DFT results

We ran the study of a defect (r²SCAN, against HSE06's band edges) on a Vac_Cu center in sulvanite Cu3S4V and found that its E_f(defect) at EF = (EV + EC)/2 for the most favorable chemical potentials is 0.27 eV.
When a F_i center in Al2N3Y (Cmc2_1, #36) is calculated with the study of a defect (r²SCAN, against HSE06's band edges), the E_f(defect) at EF = (EV + EC)/2 for the most favorable chemical potentials is 3.40 eV and the formation energy of interstitial F at mid-gap, referenced to elemental F is -1.62 eV.
When a Cu_In center in AlInN2 (Pna2_1, #33) is calculated with the study of a defect (r²SCAN, against HSE06's band edges), the E_f(defect) at EF = (EV + EC)/2 for the most favorable chemical potentials is 3.65 eV and the defect formation energy E_f (most stable site, EF at mid-gap, growth conditions favoring the defect) is 3.65 eV.
We ran the study of a defect (r²SCAN, against HSE06's band edges) on a Ni_i center in CuGaOS (P2_1/c, #14) and found that its E_f(defect) at EF = (EV + EC)/2 for the most favorable chemical potentials is 1.49 eV and its formation energy of the interstitial with the Fermi level at midgap, referenced to the pure element is 1.18 eV.